Simulation summary

layered hexagonal AlN co-doped with 12.5 cat% Sr and 12.5 cat% Ti, held flat, zero pressure, one Al36Sr6Ti6N48 SQS by DFT (LDA) (remark: not checked against measurements) → ΔE relative to wurtzite 167.6 meV per formula unit